r2SCAN+rVV10 run on Ru (0001), bare, reaction Hf(MeCp)2Me(OMe) → C14H19HfO* + H* (by C-H scission; Hf(MeCp)2Me(OMe) = methoxo(methyl)bis(methylcyclopentadienyl)hafnium) at a full inhibitor layer of 3-hexyne (bound by hexyne → C6H9* + ½ H2; 3.2 per nm²), less one molecule per cell,, surface cell area 1.57 nm² finished: reacting C-H distance at the transition state = 1.65 Å, reacting H-Ru distance at the transition state = 1.73 Å, reacting C-Ru distance at the transition state = 2.43 Å
r2SCAN+rVV10 run on W (110), bare, reaction Hf(OtBu)4 → C16H35HfO4* + H* (by C-H scission; Hf(OtBu)4 = tetrakis(tert-butoxo)hafnium) at a full inhibitor layer of butanal (bound by butanal → C4H7O* + ½ H2; 4.0 per nm²), surface cell area 1.48 nm² finished: reacting C-H distance at the transition state = 1.68 Å, reacting H-W distance at the transition state = 1.84 Å, reacting C-W distance at the transition state = 2.38 Å
r2SCAN+rVV10 run on Cu (111), bare, reaction HfCp(NMe2)3 → C11H22HfN3* + H* (by C-H scission; HfCp(NMe2)3 = (cyclopentadienyl)tris(dimethylamido)hafnium) at a full inhibitor layer of diethyl sulfide (bound by Et2S → C4H9S* + ½ H2; 2.7 per nm²), surface cell area 1.48 nm² (remark: an unconfirmed saddle) finished: reacting C-H distance at the transition state = 2.03 Å, reacting H-Cu distance at the transition state = 1.98 Å, reacting C-Cu distance at the transition state = 3.07 Å
r2SCAN+rVV10 run on Mo (110), bare, reaction Hf(NMe2)4 → C8H23HfN4* + H* (by C-H scission; Hf(NMe2)4 = tetrakis(dimethylamido)hafnium) at a full inhibitor layer of ethanol (bound by EtOH → C2H5O* + ½ H2; 5.9 per nm²), surface cell area 1.54 nm² (remark: an unconfirmed saddle) finished: reacting C-H distance at the transition state = 1.64 Å, reacting H-Mo distance at the transition state = 1.81 Å, reacting C-Mo distance at the transition state = 2.30 Å